{"compound": "LaPdMnGe2", "space_group": "I-4m2, #119", "system": "Pd(i)[0], pure-element reservoirs, 25-atom supercell", "method": "MACE-MPA-0 (machine-learned potential)", "defect formation energy [eV]": 1.74}
{"compound": "V4C3", "space_group": "Cmmm", "system": "neutral C vacancy (site 2 of 2), 28-atom cell, V-rich", "method": "HSE", "remark": "doubtful: it includes the strain energy of another functional's geometry", "defect formation energy [eV]": -0.63}
{"compound": "Ni3In7", "space_group": "Im-3m, #229", "system": "V(In)[0] (7-fold site), 40-atom supercell, Ni-rich conditions", "method": "r²SCAN+rVV10", "defect formation energy [eV]": 1.03}
{"compound": "CsKSiH6", "space_group": "F-43m, #216", "system": "H(i)[0], pure-element reservoirs, 72-atom supercell", "method": "r²SCAN+D3(BJ)-ATM", "defect formation energy [eV]": 1.26}
{"compound": "Cd6SnO8", "space_group": "Fm-3m", "system": "neutral O vacancy (5-fold site), 30-atom cell, from the pure elements", "method": "GGA-PBEsol", "defect formation energy [eV]": 3.25}
{"compound": "HfSn4S3Se7", "space_group": "P3m1, #156", "system": "S(Se)[0] (site 3 of 7), pure-element reservoirs, 45-atom supercell", "method": "PET-OMat-S+D3(BJ) (machine-learned potential)", "defect formation energy [eV]": -0.29}
{"compound": "Pt2Pd5", "space_group": "C2/m", "system": "neutral Pd vacancy (next to 6 Pd and 6 Pt), 28-atom cell, Pd-rich", "method": "N12", "remark": "doubtful: it includes the strain energy of another functional's geometry", "defect formation energy [eV]": 1.55}
{"compound": "Pb5SSe2Te2", "space_group": "Immm, #71", "system": "V(Se)[0], pure-element reservoirs, 30-atom supercell", "method": "optB88-vdW", "remark": "doubtful: it includes the strain energy of another functional's geometry", "defect formation energy [eV]": 2.54}